formula & symmetry & system & method & remark & substitution energy [eV] \\
\hline
ZrSn4S4Se6 & P3m1 & Sb substituting for Se (site 4 of 6), 1 in 18 & r2SCAN+D3(BJ)-ATM & - & 1.88 \\
IrSr₄O₆ & R3̄c, No. 167 & phosphorus substituting for oxygen (PO), substitution level 1/24 & r2SCAN+D3(BJ)-ATM & doubtful: it includes the strain energy of another functional's geometry & 4.37 \\
CrTa₂B₂ & P4/mbm, No. 127 & gallium substituting for boron (GaB), substitution level 1/12 & PBEsol & - & 2.88 \\
stannite-type SnHgCu₂S₄ & - & cadmium substituting for mercury (CdHg), substitution level 1/4 & PET-OMAD-S (machine-learned potential) & - & -0.84 \\
As2O3 & C2 & Pb substituting for As, 1 in 12 & rVV10 & - & 1.38 \\
CdCu₂SiSe₄ & I4̄2m, No. 121 & antimony substituting for selenium (SbSe), substitution level 1/16 & PBEsol & - & 1.56 \\
YWN2 & Pnma & C substituting for N (next to 3 W and 3 Y), 1 in 16 & r2SCAN & - & 1.88 \\
HfCo₂Si₂ & I4/mmm, No. 139 & rhodium substituting for silicon (RhSi), substitution level 1/10 & PBEsol & - & 2.19 \\
ordered Ba₀.₅Sr₀.₂₅Ca₀.₂₅ & P4/mmm, No. 123 & lanthanum substituting for strontium (LaSr), substitution level 1/8 & BLYP & - & 0.29 \\
wurtzite CdTe & P63mc & V substituting for Cd, 1 in 18 & HSE06 & doubtful: it includes the strain energy of another functional's geometry & 0.18 \\
ordered GeS₀.₁₂₅Se₀.₈₇₅ & Pm, No. 6 & arsenic substituting for selenium (AsSe) (site 3 of 5), substitution level 1/14 & r2SCAN & doubtful: it includes the strain energy of another functional's geometry & 1.36 \\
Ga₄NPAs₂ & I4̄2m, No. 121 & lead substituting for gallium (PbGa), substitution level 1/16 & SevenNet-l3i5 (machine-learned potential) & - & 1.19 \\
La7Bi2SbN2 & I4/mmm & As substituting for Bi, 1 in 4 & PBEsol & - & -0.16 \\
Ir4Cu & I4/m & Ag substituting for Cu, 1 in 8 & r2SCAN+SOC & doubtful: it includes the strain energy of another functional's geometry & 1.24 \\
ordered TiIn₀.₅Al₀.₅ & P4/mmm, No. 123 & molybdenum substituting for titanium (MoTi), substitution level 1/16 & PET-OMAD-S (machine-learned potential) & - & 0.77 \\
AlWNbC & P3̄m1, No. 164 & germanium substituting for aluminum (GeAl), substitution level 1/8 & r2SCAN+SOC & - & 0.70 \\
Rh2O3(II)-type aluminum oxide & - & selenium substituting for aluminum (SeAl), substitution level 1/16 & MACE-MPA-0 (machine-learned potential) & - & 8.49 \\
ordered InAs₀.₇₅Sb₀.₂₅ & P4̄m2, No. 115 & sulfur substituting for arsenic (SAs) (site 2 of 2), substitution level 1/12 & PBEsol & doubtful & -0.47 \\
SnIr & P3̄m1, No. 164 & cobalt substituting for iridium (CoIr), substitution level 1/18 & SevenNet-l3i5 (machine-learned potential) & - & 0.43 \\
famatinite Cu₃SbS₄ & - & palladium substituting for antimony (PdSb), substitution level 1/4 & r2SCAN & - & 0.37 \\
Al₄Ni₃Pt & I4/mmm, No. 139 & tin substituting for aluminum (SnAl), substitution level 1/16 & PBEsol & - & 1.59 \\
Ag₃AsSe₄ & P4̄3m, No. 215 & silicon substituting for arsenic (SiAs), substitution level 1/4 & MS-PBEl & doubtful: it includes the strain energy of another functional's geometry & -1.14 \\
ordered AlAs₀.₆Sb₀.₄ & R3m, No. 160 & phosphorus substituting for arsenic (PAs) (site 1 of 3), substitution level 1/21 & HSE06 & - & -0.05 \\
Zn₂CdSe₃ & P3m1, No. 156 & aluminum substituting for zinc (AlZn) (site 1 of 2), substitution level 1/8 & PBEsol & - & 0.69 \\